dissociative ionization of gaseous GeBr2I into GeBr2 + I⁺ + 2 e⁻ by electron impact / r²SCAN-D4//ωB97X-D3(BJ) (remark: not checked against measurements) / minimum energy thermochemically required for the reaction at 0 K: 11.46 eV
the gas-phase ion-pair formation e⁻ + BiI3 → BiI2⁺ + I⁻ + e⁻ / r²SCAN-D4//ωB97X-D3(BJ) (remark: not checked against measurements) / minimum energy thermochemically required for the reaction at 0 K: 6.62 eV
gas-phase negative ion formation via e⁻ + BiOCl → BiO⁻ + Cl / r²SCAN-D4//ωB97X-D3(BJ) (remark: not checked against measurements) / minimum energy thermochemically required for the reaction at 0 K: 1.59 eV
the gas-phase dissociative ionization e⁻ + SiO(OH)2 → SiO(OH) + OH⁺ + 2 e⁻ / B2GP-PLYP-D3(BJ)//ωB97X-D3(BJ) (remark: not checked against measurements) / minimum energy thermochemically required for the reaction at 0 K: 18.28 eV
gas-phase ion-pair formation e⁻ + HfCl3(NHMe) → HfCl2(NHMe)⁺ + Cl⁻ + e⁻ / PBE0-D3(BJ)//ωB97X-D3(BJ) (remark: not checked against measurements) / minimum energy thermochemically required for the reaction at 0 K: 8.62 eV
gas-phase dissociative ionization e⁻ + Zr(OMe)4 → Zr(OMe)3 + OCH3⁺ (rearranged) + 2 e⁻ / PBE0-D3(BJ)//ωB97X-D3(BJ) (remark: not checked against measurements) / minimum energy thermochemically required for the reaction at 0 K: 12.01 eV
gas-phase OH⁺ formation via e⁻ + WF2(OH) → WF2 + OH⁺ + 2e⁻ / CCSD(T)//ωB97X-D3(BJ) (remark: not checked against measurements; a ground state's spin is unsure) / minimum energy thermochemically required for the reaction at 0 K: 17.22 eV
gas-phase dissociative electron attachment e⁻ + InMe2(Me-amd) → InMe2 + Me-amd⁻, Me-amd: N,N'-dimethylacetamidinato / PBE0-D3(BJ)//ωB97X-D3(BJ) (remark: not checked against measurements) / minimum energy thermochemically required for the reaction at 0 K: 1.91 eV